First-principles data

Calculations on holes in Ba3V2Se8 (space group R-3m) with r2SCAN + SOC (remark: The undoped crystal's own electrons and holes change the coefficient by 10 μV/K or more up to 10¹⁸ per cm³ at 900 K, and the second set's often at heavier doping and lower temperature too. Those values hang on the gap, and on giving electrons and holes the same relaxation time. r2SCAN usually makes a gap too narrow. HSE06 gives these bands a gap of 1.50 eV) yield a highest power factor over relaxation time (with a coefficient of at least 100 microvolt per K, 600 K) of 21 ×10¹⁰ W/(m K² s).
Calculations on Ti₂FeIr₂CuIn₂ (space group P4̄m2, tetragonal) with DFT-r2SCAN yield a Curie Weiss temperature of 73 K and a fastest magnon speed of 70 km/s.
Calculations on mobile holes (h⁺) in CdSb₂O₆ (space group P3̄1m, trigonal) with HSE06 + SOC yield a highest power factor over relaxation time (300 K) of 50 ×10¹⁰ W/(m K² s), a highest power factor over relaxation time (600 K) of 59 ×10¹⁰ W/(m K² s) and a highest power factor over relaxation time (900 K) of 59 ×10¹⁰ W/(m K² s).
With r2SCAN + SOC, we obtain for Ba₃Si₄P₆ (space group P2₁/m, monoclinic) (remark: The undoped crystal's own electrons and holes change the coefficient by 10 μV/K or more up to 10¹⁹ per cm³ at 900 K, and the second set's often at heavier doping and lower temperature too. Those values hang on the gap, and on giving electrons and holes the same relaxation time. r2SCAN usually makes a gap too narrow. HSE06 gives these bands a gap of 1.08 eV) a undoped carriers of each sign (300 K) of 2e+13 per cm³.
With HSE06 + SOC, we obtain for Ti2Pt2InSb (space group I-42d) a undoped Seebeck coefficient (600 K) of -42 μV/K and a undoped Seebeck coefficient (900 K) of -53 μV/K.
Calculations on CrMnRuGe (space group I4̄m2, tetragonal) with DFT-r2SCAN yield a net magnetic moment of 0.20 μB/atom.
Calculations on Sc4CoNi2Rh (space group R-3m) with r2SCAN + SOC yield an orbital moments (spins along c, Rh) of 0.017 μB and an orbital moments (spins along a, Rh) of 0.016 μB.
With DFT-r2SCAN, we obtain for Ca₂Pt₆SiB (space group R3̄m, rhombohedral) a field gradient Vzz (Pt) of -22.4 ×10²¹ V/m² and a field gradient's asymmetry (Pt) of 0.00.